DFT results

L12 titanium trialuminide by DFT-r2SCAN => λ_ep 0.33, percentage of the electron-phonon coupling constant λ from the three lowest branches 41 %, superconducting critical temperature T_c 0.00 K, anisotropic superconducting transition temperature 0.19 K, electronic heat capacity coefficient renormalised by electron-phonon coupling 6.5 mJ/(K² mol of formula units), spin-summed Fermi-level DOS 0.52 per eV per atom
V4GaC3 (P63/mmc) by DFT-r2SCAN => λ_ep 0.22, percentage of the electron-phonon coupling constant λ from the three lowest branches 7 %, superconducting critical temperature T_c 0.00 K, anisotropic superconducting transition temperature 0.00 K, electronic heat capacity coefficient renormalised by electron-phonon coupling 8.8 mJ/(K² mol of formula units), spin-summed Fermi-level DOS 0.38 per eV per atom
LaPd5 (P6/mmm) by DFT-r2SCAN => λ_ep 0.70, percentage of the electron-phonon coupling constant λ from the three lowest branches 45 %, superconducting critical temperature T_c 2.3 K, anisotropic superconducting transition temperature 3.0 K, McMillan superconducting critical temperature 2.5 K, critical temperature T_c estimated with the Allen–Dynes equation 2.6 K
PdAuBi2 (P-3m1) by PBEsol + spin-orbit coupling => λ_ep 0.48, percentage of the electron-phonon coupling constant λ from the three lowest branches 44 %, superconducting critical temperature T_c 0.44 K, anisotropic superconducting transition temperature 0.44 K, McMillan superconducting critical temperature 0.51 K, critical temperature T_c estimated with the Allen–Dynes equation 0.52 K
Sc2GeAs (Cmcm) by DFT-r2SCAN => λ_ep 0.27, percentage of the electron-phonon coupling constant λ from the three lowest branches 31 %, superconducting critical temperature T_c 0.00 K, anisotropic superconducting transition temperature 0.00 K, electronic heat capacity coefficient renormalised by electron-phonon coupling 3.8 mJ/(K² mol of formula units), spin-summed Fermi-level DOS 0.32 per eV per atom
Sr2ScPd7P3 (I-4m2) by DFT-r2SCAN => λ_ep 0.30, percentage of the electron-phonon coupling constant λ from the three lowest branches 18 %, superconducting critical temperature T_c 0.00 K, anisotropic superconducting transition temperature 0.00 K, electronic heat capacity coefficient renormalised by electron-phonon coupling 14 mJ/(K² mol of formula units), spin-summed Fermi-level DOS 0.35 per eV per atom
MnRh4In3 (P4/mmm) by DFT-PBEsol => λ_ep (minority spin) 0.071, electron–phonon transport coupling constant λ_tr for minority-spin carriers 0.073
rock-salt YBi (Fm-3m) by PBEsol + spin-orbit coupling => λ_ep 0.14, percentage of the electron-phonon coupling constant λ from the three lowest branches 41 %, superconducting critical temperature T_c 0.00 K, anisotropic superconducting transition temperature 0.00 K, electronic heat capacity coefficient renormalised by electron-phonon coupling 1.0 mJ/(K² mol of formula units), spin-summed Fermi-level DOS 0.19 per eV per atom